{"compound": "Co2NiSi6 (cobalt nickel silicide)", "space_group": "P-3m1", "system": "Fe_Co center, with 12.5% iron", "method": "r²SCAN", "lattice constant a [Å]": 3.761, "lattice constant c [Å]": 9.265, "mean distance from the doped site to its 8 nearest neighbours [Å]": 2.292, "change in volume per atom [%]": 0.160}
{"compound": "Nb4AlC3 MAX phase", "measured": "a = 3.123, c = 24.109 Å (413 MAX phase)", "method": "r²SCAN", "lattice constant a [Å]": 3.142, "lattice constant c [Å]": 24.26}
{"compound": "ordered Si0.5Ge0.5", "space_group": "R3m", "system": "P_Si center (next to 1 Ge and 3 Si), +0.5% biaxial strain in the (0001) plane (cubic {111}), 12.5% P substitution", "method": "PBEsol", "lattice constant a [Å]": 7.875, "lattice constant c [Å]": 9.532, "mean distance from the doped site to its 4 nearest neighbours [Å]": 2.386, "change in volume per atom [%]": -0.536}
{"compound": "Be8Cu2MgCd", "space_group": "P-4m2", "system": "Ni substituting for Cu, 1 in 8", "method": "PBE", "lattice constant a [Å]": 4.434, "lattice constant c [Å]": 6.288, "mean distance from the doped site to its 16 nearest neighbours [Å]": 2.607, "change in volume per atom [%]": -0.588}
{"compound": "ordered In0.5Ga0.5AlSe3", "space_group": "Cm", "system": "Ge_Al center (4-fold site), with 16.7% germanium", "method": "r²SCAN", "lattice constant a [Å]": 16.81, "lattice constant b [Å]": 3.825, "lattice constant c [Å]": 10.72, "mean distance from the doped site to its 4 nearest neighbours [Å]": 2.512, "change in volume per atom [%]": 0.597}
{"compound": "In2AlAs3 (indium aluminum arsenide)", "space_group": "I-4m2", "system": "Si_Al center, 1 out of 5", "method": "PBE", "lattice constant a [Å]": 4.256, "lattice constant c [Å]": 18.17, "mean distance from the doped site to its 4 nearest neighbours [Å]": 2.466, "change in volume per atom [%]": 0.563}
{"compound": "ordered Cd0.25Zn0.75S", "space_group": "P-43m", "method": "PBEsol", "lattice constant a [Å]": 5.476}
{"compound": "rutile TiO2", "space_group": "P42/mnm", "measured": "a = 4.58, c = 2.95 Å (rutile), density = 4.25 g/cm³ (rutile, synthetic)", "method": "PBE", "lattice constant a [Å]": 4.647, "lattice constant c [Å]": 2.968, "density [g/cm³]": 4.139, "mean distance to the nearest neighbour [Å]": 1.960, "shortest distance between two atoms [Å]": 1.960}
{"compound": "La2SnS5 (lanthanum tin sulfide)", "space_group": "Pbam", "system": "Ga_Sn center, 1 out of 4", "method": "PBE", "lattice constant a [Å]": 7.883, "lattice constant b [Å]": 11.33, "lattice constant c [Å]": 4.036, "mean distance from the doped site to its 6 nearest neighbours [Å]": 2.545, "change in volume per atom [%]": -1.291}
{"compound": "In5N2P2As", "space_group": "I-4m2", "system": "Sn_In center (next to 4 P), with 10% tin", "method": "PBEsol", "lattice constant a [Å]": 3.945, "lattice constant c [Å]": 27.77, "mean distance from the doped site to its 4 nearest neighbours [Å]": 2.500, "change in volume per atom [%]": 0.678}
{"compound": "Mn3Fe3Si2 (manganese iron silicide)", "space_group": "P-6m2", "system": "Ga_Si center (site 1 of 2), with 25% gallium", "method": "PBEsol", "lattice constant a [Å]": 4.996, "lattice constant c [Å]": 4.052, "mean distance from the doped site to its 12 nearest neighbours [Å]": 2.517, "change in volume per atom [%]": 1.918}
{"compound": "intermetallic Ni4Co3Pt", "space_group": "P4/mmm", "system": "Cu_Ni center (next to 4 Co, 4 Ni and 4 Pt), with 6.25% copper", "method": "PBEsol", "lattice constant a [Å]": 2.523, "lattice constant c [Å]": 14.01, "mean distance from the doped site to its 12 nearest neighbours [Å]": 2.546, "change in volume per atom [%]": 0.273}